Computed values

LaYAuZn (space group F-43m) by DFT (PBEsol) (remark: without LO-TO splitting) -> top zone-centre optical mode 131 cm^-1
CeTaSbO (space group P4/nmm) by SevenNet-l3i5 (machine-learned potential) (remark: without LO-TO splitting) -> top zone-centre optical mode 326 cm^-1
LiZrRhPb (space group F4̄3m), on the lattice of LiZrRhSn by DFT (PBEsol) (remark: without LO-TO splitting) -> top zone-centre optical mode 388 cm^-1
BaIr₂Ru (space group R3m), on the lattice of BaIr2Ni by DFT (r2SCAN) (remark: without LO-TO splitting) -> top zone-centre optical mode 203 cm^-1
Hf₂TiSe₆ (space group R3̄), -3% biaxial strain in the (0001) plane by r2SCAN+D3(BJ) (remark: without LO-TO splitting) -> top zone-centre optical mode 271 cm^-1
Rb4Se3S (space group P3m1) by MACE-MPA-0 (machine-learned potential) (remark: without LO-TO splitting) -> top zone-centre optical mode 368 cm^-1
NaInF₂Cl₂ (space group P4/mmm) by PET-MAD-S 1.6 (machine-learned potential) (remark: without LO-TO splitting) -> top zone-centre optical mode 585 cm^-1
LaMoN₃ (space group Cmcm) by SevenNet-l3i5 (machine-learned potential) (remark: without LO-TO splitting) -> top zone-centre optical mode 843 cm^-1